Simulation summary

tetragonal Ni2AlO4 (space group I41/amd) by DFT-PBE (remark: not the ground state) => ΔEf -1.46 eV atom⁻¹
orthorhombic Cd3Se2Te (space group Cmc21), uniaxial strain ε = -1.2% along [100] by DFT-r2SCAN => theoretical energy gap 1.09 eV
tetragonal Pd4FePt3 (space group I4/mmm), same cell size and shape as Ni4FePt3 by PW91 => theoretical energy gap 0.00 eV
orthorhombic Sr4Mn2V2O9 (space group Fmmm) by PBE+U => ΔEf -2.61 eV atom⁻¹